Calculated properties

At the LDA level, Ca2MgSe3 in P-3m1 shows a hole mass (harmonic mean over directions) of 0.384 m_e.

According to PBEsol, Sc2O2S in Immm has a hole mass (harmonic mean over directions) of 1.599 m_e, a shear modulus (Hill average) of 53.01 GPa, a Young's modulus (Hill average) of 138.9 GPa, a highest zone-centre vibration of the computed cell of 584.1 cm⁻¹, a Poisson's ratio (Hill average) of 0.310 and a longitudinal speed of sound in a polycrystal of 7.609 km/s.

At the TASK level, Lu2IClBr4 in P1 (remark: doubtful) shows a hole mass (harmonic mean over directions) of 2.179 m_e.

At the PBEsol level, Ga2InBP3Sb in Amm2 shows a hole mass (harmonic mean over directions) of 0.174 m_e, a shear modulus (Hill average) of 48.27 GPa, a Young's modulus (Hill average) of 120.5 GPa, a highest zone-centre vibration of the computed cell of 611.9 cm⁻¹, an energy of mixing from In3BP3Sb and Ga3BP3Sb in the Amm2 structure of 0.953 meV/atom and a Poisson's ratio (Hill average) of 0.248.

According to r2SCAN, Al4PAs2Sb in P-4m2 (remark: doubtful) has a hole mass (harmonic mean over directions) of 0.285 m_e.

At the PBEsol level, GaRbBr6 in P1 (remark: doubtful) shows a hole mass (harmonic mean over directions) of 2.755 m_e.

At the LDA level, In2Si4O11 in P-1 (remark: doubtful) shows a hole mass (harmonic mean over directions) of 5.905 m_e.

According to r2SCAN, Ag2RbK3Sb2 in Pm has a hole mass (harmonic mean over directions) of 1.683 m_e, a highest zone-centre vibration of the computed cell of 190.0 cm⁻¹ and an energy of mixing from Rb2AgSb and K2AgSb in the Cmcm structure of 2.953 meV/atom.

At the BLYP level, HgSrF4 in P4/mmm shows a hole mass (harmonic mean over directions) of 2.250 m_e.

At the LDA level, Ga2AlInS6 in Cm (remark: doubtful) shows a hole mass (harmonic mean over directions) of 1.171 m_e.

At the r2SCAN level, Zn4SSe2Te in Pmm2 shows a hole mass (harmonic mean over directions) of 0.304 m_e.

According to PBEsol, KAuGe2 in P4/mmm (remark: doubtful: the gap is so narrow that the bands may be inverted) has a hole mass (harmonic mean over directions) of 0.429 m_e.

According to r2SCAN, Au2Rb4HCl in P2/m (remark: doubtful) has a hole mass (harmonic mean over directions) of 1.299 m_e.

According to TASK, Mg3Zn4S7 in R3m has a hole mass (harmonic mean over directions) of 0.702 m_e.

According to mTASK, Rb2GeCl2Br4 in C2/m (remark: doubtful) has a hole mass (harmonic mean over directions) of 1.281 m_e.

At the r2SCAN level, InBaSb in P3m1 shows a hole mass (harmonic mean over directions) of 0.215 m_e.